{"formula": "dissociation of adsorbed HCl into Cl* and H* on Mo(110) at a Cl precoverage of 8.0 nm⁻²", "case": "lateral cell area: 1.12 nm²", "xc": "rev-vdW-DF2", "remark": "the layer rearranges into a higher form than its reference, and a lower one may exist; the saddle is mainly another motion than the bond's breaking", "Cl-H distance in the transition state (breaking bond) [Å]": 1.33, "magnitude of the transition state's imaginary frequency (rigid slab) [cm-1]": 285, "net Bader charge on the adsorbate in the transition state [e]": -0.02, "zero-point correction to the forward barrier [eV]": -0.02}
{"formula": "reaction HCl* → Cl* + H* on Si-terminated CoSi2(111) precovered with 16.1 Si per nm²", "case": "lateral cell area: 1.12 nm²", "xc": "rev-vdW-DF2", "Cl-H distance in the transition state (breaking bond) [Å]": 1.54, "magnitude of the transition state's imaginary frequency (rigid slab) [cm-1]": 578, "net Bader charge on the adsorbate in the transition state [e]": -0.28, "zero-point correction to the forward barrier [eV]": -0.08}
{"formula": "HCl(ads) → Cl(ads) + H(ads) over Rh(111) at 7.9 nm⁻² CO precoverage", "case": "lateral cell area: 1.01 nm²", "xc": "rev-vdW-DF2", "Cl-H distance in the transition state (breaking bond) [Å]": 1.47, "magnitude of the transition state's imaginary frequency (rigid slab) [cm-1]": 213, "net Bader charge on the adsorbate in the transition state [e]": -0.01, "zero-point correction to the forward barrier [eV]": -0.10}
{"formula": "decomposition of adsorbed HCl to Cl and H adatoms over Ru/Si-terminated RuSi(110) (CsCl prototype)", "xc": "rev-vdW-DF2", "Cl-H distance in the transition state (breaking bond) [Å]": 1.51, "magnitude of the transition state's imaginary frequency (rigid slab) [cm-1]": 477, "net Bader charge on the adsorbate in the transition state [e]": -0.18, "zero-point correction to the forward barrier [eV]": -0.11}